Computed values

Q: What does HSE06 give for a sulfur substitutional on oxygen in HfO$_{2}$ (hafnium dioxide) (Pca2$_{1}$) (lattice site of multiplicity 4 and Wyckoff letter a, bonded to 3 Hf and 1 O, bond lengths averaging 2.21 Å) (remark: this charge state isn't settled)?
A: The distance from the S atom to its nearest neighbour, O (charge +6) is 1.55 Å and the displacement of the S atom from the lattice site (charge +6) is 1.43 Å.

Q: What does B3LYP-D4/C-PCM give for the second transition state in the aqueous oxidation of the Si-Si bond of Si(OH)3-Si(SiH3)(GeH3)2 (a cluster model of SiGe) by HO2⁻ (3 further explicit waters, etchant at 1 mol/L, multistep oxidation; at this point: Si-O forms, Si-Si breaks, O-O breaks and H transfer)?
A: The Si-Si distance (bond to the leaving group) is 2.480 Å and the magnitude of the imaginary frequency is 445 cm-1.

Q: What does binary-encounter-Bethe (BEB) theory on G0W0 levels//ωB97X-D3(BJ) give for gaseous SbH2(NEt2) (name: (diethylamido)dihydridoantimony) (remark: not checked against measurements)?
A: The total electron-impact ionization cross section at 70 eV is 20.0 Å², the total electron-impact ionization cross section at 100 eV is 19.1 Å², the total electron-impact ionization cross section at 200 eV is 14.7 Å², the total electron-impact ionization cross section at 500 eV is 8.44 Å² and the total electron-impact ionization cross section at 1000 eV is 5.07 Å².

Task: estimate the r2SCAN+rVV10 with HSE06 band edges result for an iridium substitutional on molybdenum in 2H-molybdenum ditelluride (P6$_{3}$/mmc) (at the chemical-potential limit giving the lowest formation energy, Δμ(Ir) = -0.79 eV, Δμ(Mo) = -0.69 eV (elemental references)) (remark: not checked against measurements).
Answer: formation energy with Fermi level at valence band top (charge +1) 1.23 eV, formation energy with Fermi level at valence band top (charge 0) 1.80 eV, formation energy with Fermi level at valence band top (charge -1) 2.81 eV, formation energy with Fermi level at valence band top (charge -2) 4.16 eV and formation energy with Fermi level in mid gap 1.80 eV